Computed values

The N_i defect in 4H-SiC (net spin 1 μB at charge 0 and 0 μB at charge -1, in a metastable form at charge 0) was studied in HSE (remark: such values missed their lab check), where its photoluminescence linewidth at 0 K for recombination of a valence-band hole with the defect in charge state -1 equals 0.35 eV.
Sn on Al's site in zinc-blende AlP in F-43m was studied in r²SCAN, where its tin Bader net charge at a total defect charge of +1 equals 1.07 e.
a pair of neutral He and Te atoms in vacuum (lowest electronic state found, head-on collision, by centre-of-mass energy) was studied in scalar-relativistic r2SCAN (remark: not checked against measurements), where its distance of closest approach at 1000 eV equals 0.2873 angstrom and its distance of closest approach at 3000 eV equals 0.1642 angstrom.
Within transition-state theory on ωB97M(2)//PBE0-D3(BJ), the gas-phase reaction Bi(NEt2)3 + NH3 → Bi(NH2)(NEt2)2 + HNEt2 (remark: not checked against measurements; the barrier from the reactants' complex may be much higher) is found to have a lg(k′/s⁻¹) at 200 °C and 100 Pa coreactant partial pressure, pseudo-first-order of -5.0, a lg(k′/s⁻¹) at 300 °C and 100 Pa coreactant partial pressure, pseudo-first-order of -3.8 and a lg(k′/s⁻¹) at 400 °C and 100 Pa coreactant partial pressure, pseudo-first-order of -2.9.